Computed values

When Mo₂P₃As (010) (Cm) (t_film = 6.3 Å) is calculated with LDA, the density of states within about 0.2 eV of the Fermi level is 0.840 states/eV per atom. When the (100) surface of NbSn2 (I4/mmm) (5.4 Å film) is calculated with HSE06, the work function is 4.44 eV. We ran HSE06 on Ta₂AuAl (P4/mmm) and found that its calculated band gap is 0.00 eV. When Ti₂Mo₃S₁₀ (Cm) is calculated with rev-vdW-DF2 (remark: doubtful: it includes the strain energy of another functional's geometry), the formation energy is -1.20 eV per atom. When the V(Ir)⁰ defect in rutile iridium oxide (24-atom host supercell, Ir-rich regime) is calculated with LAK (remark: doubtful: it includes the strain energy of another functional's geometry), the formation energy is 4.14 eV. We ran r2SCAN on Sn₂SiGe (P6₃mc) (remark: doubtful: the gap is so narrow that the bands may be crossed or inverted) and found that its calculated band gap is 0.05 eV. We ran r2SCAN+D3(BJ) on Nb16CuRh15 (I4/mmm) and found that its density of states within about 0.4 eV of the Fermi level is 0.809 states/eV per atom. When Mn₄AlSnC₂ (112̄0) (P6̄m2) (t_film = 5.9 Å) is calculated with HSE06 (remark: not the ground state; doubtful: it includes the strain energy of another functional's geometry), the surface energy is 1.34 J/m².